Within r2SCAN meta-GGA, filled skutterudite Ru4LaP12 (-0.5% axial strain in the [001] direction) is found to have a density of 5.765 g/cm³, a mean distance to the nearest neighbour of 2.353 Å, a shortest distance from Ru to its first shell of neighbours of 2.358 Å, a longest distance from Ru to its first shell of neighbours of 2.364 Å and a mean transverse strain of 0.125 %.